First-principles data

With rigid-ion Morse (force field), we obtain for ScZn3AlO6 [#160] a lowest optical phonon frequency at Γ (imaginary shown as negative) of 67.77 cm⁻¹.

Calculations on Cu2TeBr6 [#148] (+2.4% uniaxial strain along [1-100]) with rev-vdW-DF2 yield an E_strain of 1.462 meV/atom and a uniaxial stress (+ tensile, − compressive) of 0.689 GPa.